Calculated properties

compound, space group, case, method, result
Au4In2SnSb, I4/mmm, -, HSE12, density of states within about 0.4 eV of the Fermi level 0.337 states/eV per atom
Mn4AuC2As, P-6m2, "V_C^× defect, 32-atom simulation cell", HSE06, density of states within about 0.4 eV of the Fermi level 0.376 states/eV per atom; spin polarisation near the Fermi level -17.95 %; net spin moment of the cell 49.73 μB; largest spin moment on one atom 3.541 μB
TiV2N, P4/nmm, -, PBEsol, density of states within about 0.4 eV of the Fermi level 0.797 states/eV per atom
CaMnRhP2, I-4m2, "O_i^× defect, 25-atom simulation cell", BLYP, density of states within about 0.4 eV of the Fermi level 0.456 states/eV per atom
TaMoN, P4/nmm, "In_Mo defect, site fraction 1/8", r2SCAN-L, density of states within about 0.4 eV of the Fermi level 0.337 states/eV per atom
Y2ScGa2, P4/mbm, -, HSE06, density of states within about 0.4 eV of the Fermi level 0.649 states/eV per atom
HfPt6Ga, P4/mmm, "Ga_Pt^× defect (next to 4 Hf and 8 Pt), 32-atom simulation cell", r2SCAN+SOC, density of states within about 0.4 eV of the Fermi level 0.303 states/eV per atom
SrInSn4, Immm, -, HSEsol, density of states within about 0.4 eV of the Fermi level 0.368 states/eV per atom
Ag2SbTe2Se, Cm, -, MGGAC, density of states within about 0.4 eV of the Fermi level 0.591 states/eV per atom
Sr2IrCoSi2, P-4m2, "V_Si^× defect, 24-atom simulation cell", r2SCAN, density of states within about 0.4 eV of the Fermi level 0.617 states/eV per atom
Au2ZnGa2, P63/mmc, "Cu_Au defect, site fraction 1/12", HISS, density of states within about 0.4 eV of the Fermi level 0.301 states/eV per atom
ZrSn3S6Te2, Cm, -, LDA, density of states within about 0.4 eV of the Fermi level 0.217 states/eV per atom